First-principles data

Task: estimate the r²SCAN result for LaCuO2 (space group P3m1).
Answer: crystal density 6.32 g cm⁻³, energy above the lowest-energy combination of other phases 308 meV/atom and cohesive energy of the solid 5.58 eV/atom

Task: estimate the r²SCAN result for La4 O1 Zn2 (space group No. 139).
Answer: crystal density 6.18 g cm⁻³, energy above the lowest-energy combination of other phases 40 meV/atom, cohesive energy of the solid 4.11 eV/atom and density of states at the Fermi level 0.40 per eV per atom